Calculated properties

With HSE06 on r²SCAN geometries (VASP), we obtain for one Pb atom replacing one Si atom at the (5,3)-type triple Shockley SF on (0001) in SiC (P6₃mc, hexagonal) (4H polytype, Zhdanov numbers counted towards the Si face, charge 0, relative to its hexagonal site in the bulk) (remark: not checked against measurements) a site energy (0.9 Å from the fault's middle towards the anion face, in cubic stacking) of 0.048 eV and a site energy (1.6 Å from the fault's middle towards the cation face, in hexagonal stacking) of -0.005 eV. Calculations on the gas-phase dissociation SiMeBr3 → SiMeBr2 + Br with CCSD(T)//ωB97X-D3(BJ) (remark: not checked against measurements) yield a bond dissociation energy at 0 K of 3.94 eV.